ZrVSb, (100) film, about 8 Å thick (on the ordered crystal's own axes) | DFT-PBEsol | a-axis lattice constant: 3.986 angstrom | lattice constant b: 14.33 angstrom | average distance from each atom to its closest neighbor: 2.711 angstrom | vertical distance between the top and bottom atoms: 6.656 angstrom
Sn$_{2}$Al$_{3}$PtCa$_{3}$, thin film exposing the (10-10) face, ≈12-Å-thick layer with the outermost Ca substituted by Li, indices in the ordered crystal's lattice basis | mBEEF | density of states within about 0.2 eV of the Fermi energy: 0.453 states/eV per atom
Zn$_{4}$Cd$_{3}$Se$_{7}$ (space group R3), neutral interstitial O (O$_\text{i}$), supercell size: 28 atoms | LC-ωPBE | theoretical maximum gap around the Fermi energy: 6.534 eV | theoretical electronic gap between occupied and empty levels: 6.534 eV
VNiO$_{4}$ (space group C2/m), (001) surface, slab thickness = 12.0 Å | DFT-HSE06 (remark: doubtful) | theoretical VBM–CBM gap: 0.2 eV